| Crystal | Space group | System | Functional | Remark | Result |
|---|---|---|---|---|---|
| zincblende indium(III) phosphide | - | V_P, charge -1, atom: P with 4 In at 2.55 to 2.59 Å, 4.2 Å from the defect | PBEsol ΔSCF on r²SCAN geometries | such values missed their lab check, which had only other elements; one k-point can split like atoms by about 0.3 eV | P 2p core-level shift relative to the perfect crystal -0.39 eV |
| wurtzite GaN | P63mc | P on N's site next to a vacancy of N, charge +1, atom: P with 4 Ga at 2.21 to 2.23 Å, part of the defect | r²SCAN ΔSCF | such values missed their lab check, which had only other elements | P 2p core-level binding energy shift relative to substitutional P on the Ga site in charge state +2 -5.71 eV; initial-state term of ΔEB(P 2p) (reference: P on the Ga site, defect charge +2) -5.17 eV; final-state contribution to the P 2p core-level shift relative to P on the Ga site in charge state +2 -0.54 eV |
| 4H-carborundum | - | P_C-V_C complex, 4H polytype, charge +1, on the C site with 4 Si at 1.89 Å and the C site with 4 Si at 1.88 to 1.90 Å, atom: P with 4 Si at 2.15 to 2.25 Å, part of the defect | PBEsol ΔSCF on r²SCAN geometries | such values missed their lab check, which had only other elements | P 2p core-level binding energy shift relative to substitutional P on the Si site in charge state +1 -2.77 eV |
| α-quartz SiO2 | P3221 | P on Si's site next to a vacancy of O, charge -1, atom: P with 2 O at 1.67 to 1.68 Å and 1 Si at 2.33 Å, part of the defect | PBEsol ΔSCF on r²SCAN geometries | such values missed their lab check, which had only other elements | P 2p core-level binding energy shift relative to substitutional P on the Si site in charge state +1 -6.15 eV |
| diamond-cubic Ge | Fd-3m | P on Ge's site next to interstitial H, at the measured lattice, charge 0, atom: P with 3 Ge at 2.38 Å, part of the defect | PBEsol ΔSCF on r²SCAN geometries | such values missed their lab check, which had only other elements; one k-point can split like atoms by about 0.3 eV; less sure, as charge may have moved towards the hole | P 2p core-level binding energy shift relative to substitutional P on the Ge site in charge state +1 -0.93 eV |